Simulation summary

Compound	Space group	Case	Functional	Remark	Result
tetragonal MgAg4	I4/m, #87	-	r²SCAN	-	formation energy per atom -0.1 eV/atom
rocksaline MgWN2	-	-	r²SCAN	-	cell volume per atom 10 Å^3/atom
rhombohedral ThOs4As9P3	R3, #146	-	r²SCAN	-	ρ 9.69 g/cm3; cohesive energy (E_coh) 4.88 eV/atom
tetragonal SrY2B15H2	I4/mmm, #139	-	r²SCAN	-	cell volume per atom 10 Å^3/atom
trigonal Ag2Mg7Cd4I18Br6(3-1-21) slab	P312, #149	-	r2SCAN+rVV10	-	surface energy per unit area 0.2 J m⁻²
PtSiS	Pmn21	temperature: 300	Boltzmann equation in PET-MAD, on a structure that the potential relaxed and DFT didn't	-	coherence fraction κC/κL at 300 K (MLIP, BTE) 0.09 %; Γ_4ph/Γ_total of heat-carrying modes (300 K, BTE, ML potential) 3.4 %; cutoff MFP giving half of the total lattice thermal conductivity at 300 K by the BTE with a machine-learned force field 188.4 nm; BTE-calculated a-axis lattice thermal conductivity κL at T = 300 K using a machine learning potential (MLP) 36.74 W/m-K; b-axis lattice thermal conductivity at 300 K (machine-learned interatomic potential, phonon BTE) 20.57 W/m-K; MLIP-based BTE lattice thermal conductivity along c at 300 K 34.82 W/m-K
tetragonal yttrium oxide chloride	-	temperature: 300	HSE	-	HSE06 lattice thermal conductivity κ_lat in the c direction at 300 K from the phonon Boltzmann equation 1.26 W/m-K
orthorhombic PtSn4	Ccce, #68	-	r²SCAN	-	bulk elastic modulus 70 GPa
TiPd5Hg2	I4/mmm	-	Eliashberg theory (on r2SCAN's linear response, with PBEsol's spin-orbit correction)	-	γ (r2SCAN, with SOC correction if any) 10.72 mJ/(mol K²); anisotropic Eliashberg Tc (r2SCAN, with any spin-orbit correction) 0.0 K; electron-phonon coupling strength from r²SCAN with any correction for spin-orbit interaction 0.32; superconducting critical temperature Tc (isotropic Migdal–Eliashberg, r2SCAN, with any spin–orbit coupling correction) 0.0 K; twice the first moment of the Eliashberg function α²F(ω) 59 meV²; logarithmic moment ω_log of the Eliashberg spectral function at the r2SCAN level, after any spin-orbit correction 10.4 meV
rhombohedral Co3IrO6	R3, #146	-	r²SCAN	-	net magnetization 0.0 μB/atom
rhombohedral SrB2O4 (strontium metaborate)	R-3c, #167	-	r2SCAN+rVV10	without LO-TO splitting	ω_max(Γ) 1547 cm-1
orthorhombic MgBe2S3	Cmc2_1, #36	-	HSE	-	computed minimum direct band gap 5.06 eV; ρ 2.30 g/cm3; energy relative to the most stable decomposition products 39 meV per atom
KNa4Ca4(AsO4)4F	I-4	-	HSE	-	computed minimum direct band gap 5.73 eV
rhombohedral Sr7LaTa6V2O24	R32, #155	wavelength: 555, thickness: 200	r²SCAN	-	polarization contrast in reflectance at 555 nm 4 points
triclinic Ti3Po2O10	P-1, #2	-	HSE	without LO-TO splitting	ω_max(Γ) 819 cm-1
orthorhombic YTe2S	Cmcm, #63	-	r2SCAN+rVV10	-	ħω_p,b 0.31 eV; ωp (E ∥ c) 8.48 eV; maximum directional plasma frequency ωp,max 8.48 eV
AgCu2PSe4	I-42m	temperature: 300	r²SCAN	-	largest principal value of the r2SCAN BTE lattice thermal conductivity tensor at 300 K 0.73 W/m-K; κL (avg., isotopically pure, 300 K, r2SCAN-BTE) 0.66 W/m-K; 4ph scattering rate Γ_4ph normalised by the total rate for heat-carrying modes at 300 K (BTE with r2SCAN force constants) 27.9 %; Λ50 at 300 K (phonon BTE, r2SCAN) 4.2 nm; lattice thermal conductivity κa at 300 K from r2SCAN BTE calculations 0.73 W/m-K; phonon thermal conductivity along b at 300 K from r²SCAN Boltzmann transport calculations 0.73 W/m-K
monoclinic ScBr2Cl	C2/m, #12	-	r2SCAN+rVV10	-	G 13 GPa; E-modulus 33 GPa
NaBiSe2	R-3m	-	HSE	-	computed band-gap energy 1.7 eV
tetragonal GaBi (gallium bismide)	P4/nmm, #129	-	r2SCAN+rVV10	-	ρ 8.37 g/cm3; energy relative to the most stable decomposition products 77 meV per atom; cohesive energy (E_coh) 2.71 eV/atom; density of states at the Fermi energy 0.31 per eV per atom
cubic Co3Ni	Pm-3m, #221	-	r²SCAN	-	formation energy per atom 0.0 eV/atom
Li3Ta3OSeSF12	P4/n	-	r2SCANh	-	computed minimum direct band gap 4.08 eV; computed band gap including spin-orbit coupling 3.85 eV; ρ 4.53 g/cm3; energy relative to the most stable decomposition products 53 meV per atom
ThCr2Si2-type BaPd2As2	I4/mmm	(102) surface	r²SCAN	-	WF 3.8 eV
Sn4As	R-3m	-	optB86b-vdW	-	ρ 6.74 g/cm3; energy relative to the most stable decomposition products 38 meV per atom; density of states at the Fermi energy 0.43 per eV per atom